Calculated properties

| Crystal | Space group | System | measured | Method | Result |
|---|---|---|---|---|---|
| tetragonal GaAgTe2 | #122 | element: Ag | - | a learned potential, harmonic, on a structure that the potential relaxed and DFT didn't | lowest Γ-point optical phonon frequency from a machine-learned potential (negative if imaginary) 28 cm⁻¹; highest zone-centre mode wavenumber from an ML force field neglecting LO/TO splitting 211 cm⁻¹; lowest cell-doubling zone-boundary phonon frequency (MLIP, imaginary modes shown as negative) 27 cm⁻¹; frequency of the most unstable phonon mode with a machine-learned interatomic potential (negative, or 0 if all modes are stable) 0 cm⁻¹; MLIP maximum phonon frequency 225 cm⁻¹; average phonon frequency from a machine-learning interatomic potential 120 cm⁻¹ |
| LaPaN2Se | P2/m | - | - | r2SCAN+rVV10 | ΔHf -2.1 eV per atom |
| rhombohedral TaPdCu3Te4 | #160 | - | - | a learned potential, on a structure that the potential relaxed and DFT didn't | MLIP-relaxed volume (no DFT relaxation) 23.33 Å³/atom; MLFF formation energy E_form of the MLFF-optimised structure without DFT re-optimisation -0.275 eV per atom; MLIP energy above competing phases (MLIP-relaxed structure, no DFT relaxation) 61 meV atom⁻¹ |
| tetragonal PbS | #87 | - | PbS (rocksalt, Fm-3m): smallest direct gap = 0.41 eV (300 K, direct) | r²SCAN | theoretical Eg^dir 1.27 eV |